First-principles data

Q: What does hybrid DFT (HSE06) give for P on O's site in rutile SnO2 (P42/mnm) (remark: this charge state isn't settled)?
A: The dNN(P–O) at q = +7 is 1.53 angstrom and the P off-site displacement, q = +7 is 1.81 angstrom.